DFT results

When the (11-20) surface of MgZnO2 (space group P3m1) (8.2 Å film) is calculated with optB86b-vdW, the CBM depth below vacuum is 3.74 eV.

When Ag1 Cu7 N3 Pb1 (space group Cm, No. 8) (dopant pair: middle) is calculated with CHGNet 0.3.0 (machine-learned potential) (remark: doubtful: the cells may differ in a second way, such as a distortion that only some of them made, so their differences needn't come from the stated change), the pair interaction energy E_int (negative values indicate attraction) is -0.356 eV.

When a neutral C monovacancy (VC) (site 3 of 6) in C6 Pb1 Si5 (space group P3m1, No. 156) (supercell size: 36 atoms) is calculated with r2SCAN (remark: doubtful: the moment doesn't fit the electron count, so bands are partly filled on this k-mesh), the computed energy gap between occupied and unoccupied states is 0.000 eV.

We ran PBE on ordered Al0.25In0.75P0.5Sb0.5 (space group Cm, No. 8) and found that its isotropic shear modulus μ (Hill approximation) is 26.52 GPa, its Young's modulus (Voigt–Reuss–Hill average) is 67.21 GPa, its highest Γ-point phonon frequency of the simulation cell is 380.9 cm^-1, its energy of mixing ΔE_mix (reference states: In2PSb and Al2PSb, both in space group Cm) is 10.14 meV per atom, its isotropic Poisson ratio (VRH) is 0.267 and its Vickers hardness predicted by an empirical model is 4.005 GPa.

As measured, bulk C (phase not stated) has a band gap of 5.2 eV. We ran PBEsol on a (0001)-oriented 4H-carbon surface (12.4 Å thick hydrogen-passivated film) and found that its computed VBM–CBM gap is 2.59 eV.

We ran optB88-vdW on PbGe3SSeTe2 (space group Pmm2) (remark: doubtful: it includes the strain energy of another functional's geometry) and found that its energy of mixing ΔE_mix (reference states: Pb4SSeTe2 and Ge4SSeTe2, both in space group Pmm2) is 3.733 meV per atom.

We ran PET-OMat-S (machine-learned potential) on Os1 P8 Ru3 (space group C2/m, No. 12) and found that its volume is 14.8 Å3/atom.

We ran r2SCAN+D4 on Zn incorporated on the Ga sublattice (ZnGa) in Ga1 Th2 (space group I4/mcm, No. 140) (1 of 8 replaced) and found that its near-Fermi-level density of states (DOS, window half-width ≈ 0.4 eV) is 0.965 states/eV per atom.

We ran vdW-DF2 on a neutral Mo monovacancy (VMo) (site 3 of 3) in Mo3 Nb1 Se8 (space group Pmm2, No. 25) (supercell size: 24 atoms) and found that its near-Fermi-level density of states (DOS, window half-width ≈ 0.4 eV) is 0.655 states/eV per atom.

We ran PBE on N incorporated on the O sublattice (NO) (site 2 of 2) in ordered In1.5Ga0.5O3 (space group R3, No. 146) (1 of 24 replaced) and found that its total magnetization of the cell is 1 μB and its largest atomic spin magnetic moment is 0.580 μB.

When Co substituting for Ir in LiIr (space group P-6m2) (1 in 18) is calculated with PBEsol, the a is 2.628 Å, the unit cell dimension c is 4.361 Å, the mean distance between the dopant and its 12 nearest neighbours is 2.631 Å and the relative change in volume per atom is -0.743 %.

We ran LDA on Sb incorporated on the Nb sublattice (SbNb) in Mo1 Nb1 S4 (space group Pmma, No. 51) (1 of 4 replaced) (remark: doubtful: it includes the strain energy of another functional's geometry) and found that its substitution energy is 5.45 eV.

We ran PBEsol on a neutral Hf monovacancy (VHf) in ordered Hf0.25Zr0.25Ti0.5N (space group Pmmm, No. 47) (relative to the pure elements, supercell of 32 atoms) and found that its defect formation enthalpy ΔHf is 4.03 eV.

We ran LDA on a sheet of SnMgTiTe4 (space group R3m) (1 layer) (remark: doubtful) and found that its work function is 5.05 eV.

When Fe4 Ni1 (space group I4/m, No. 87) is calculated with PET-OMat-S (machine-learned potential), the single-crystal elastic constant C44 is 104.1 GPa.

When ordered Ge1.5SnSi0.5N4 (space group C2, No. 5) is calculated with PBEsol, the ΔHf is -0.15 eV atom⁻¹.